Computed values

We ran DFT (r2SCAN) on Ag8Zn2Sn [P2/m, No. 10] and found that its Re ε_r at 633 nm wavelength is -17 and its imaginary permittivity ε″ at 633 nm is 15.
When La6RuRhPt2 [R3, No. 146] is calculated with DFT (r2SCAN), the Re ε_r at 633 nm wavelength is -0.04 and the imaginary permittivity ε″ at 633 nm is 17.
When Hf5Zn [P4/mmm, No. 123] is calculated with DFT (r2SCAN), the Re ε_r at 633 nm wavelength is -0.79 and the imaginary permittivity ε″ at 633 nm is 17.
We ran DFT (r2SCAN) on LaPtAl5 [P4/mmm, No. 123] and found that its Re ε_r at 633 nm wavelength is 1.9 and its imaginary permittivity ε″ at 633 nm is 18.
We ran DFT (r2SCAN) on La4RuCu [C2/c, No. 15] and found that its Re ε_r at 633 nm wavelength is 1.4 and its imaginary permittivity ε″ at 633 nm is 17.
We ran DFT (r2SCAN) on MgPd2Zn2 [P4/mbm] and found that its Re ε_r at 633 nm wavelength is -8.7 and its imaginary permittivity ε″ at 633 nm is 15.
We ran DFT (r2SCAN) on HfTiZn2 [P4/mmm, No. 123] and found that its Re ε_r at 633 nm wavelength is -1.7 and its imaginary permittivity ε″ at 633 nm is 24.
When Pt6CuIn [P4/mmm, No. 123] is calculated with DFT (r2SCAN), the Re ε_r at 633 nm wavelength is -11 and the imaginary permittivity ε″ at 633 nm is 23.
When Zr4Ag3Au [P4mm, No. 99] is calculated with DFT (r2SCAN), the Re ε_r at 633 nm wavelength is 6.9 and the imaginary permittivity ε″ at 633 nm is 26.
We ran DFT (r2SCAN) on Ru4AgGa5 [P4/mmm, No. 123] and found that its Re ε_r at 633 nm wavelength is 1.6 and its imaginary permittivity ε″ at 633 nm is 14.
We ran DFT (r2SCAN) on WMo2MnB4 [Amm2] and found that its Re ε_r at 633 nm wavelength is -0.12 and its imaginary permittivity ε″ at 633 nm is 27.
We ran r²SCAN+rVV10 on Sc5SnBi4 [I4/m, No. 87] and found that its Re ε_r at 633 nm wavelength is 7.6 and its imaginary permittivity ε″ at 633 nm is 15.